Computed values

- SnCdPb2Te4 (P4mm, no. 99), -0.8% biaxial strain in the (110) plane: HSE06 hybrid DFT average volume per atom 32.0 Å3/atom